First-principles data

NbPt<sub>2</sub>S<sub>2</sub>Te<sub>4</sub> [#156] (-1% biaxial strain in the (0001) plane) was studied in PBE+D3(BJ), where its average volume per atom equals 22 Å³/atom.
Within rev-vdW-DF2, TaWTe<sub>4</sub> [#187] (-2% biaxial strain in the (0001) plane) is found to have an average volume per atom of 25 Å³/atom.